(210) gamma-CuBe surface by PBEsol → E_vac − EF 4.7 eV